With r²SCAN ΔSCF on HSE06 geometries, we obtain for an O atom (bonded to 3 Al at 1.76 to 1.87 Å; 3.2 Å from the defect's centre; 5.0 Å into the amorphous Al2O3 from the interface) at an O vacancy (charge 0; 2.8 Å into the amorphous Al2O3 from the interface) in a stack of Al<sub>2</sub>O<sub>3</sub> on the As-terminated (001) face of In<sub>0.5</sub>Ga<sub>0.5</sub>As (remark: atoms' shifts narrowly missed their lab check; one small model of the interface; the alloy is an ordered stand-in; not converged with the cell's size) an O 1s CLS vs. mean BE inside defect-free a-Al<sub>2</sub>O<sub>3</sub> of -0.48 eV.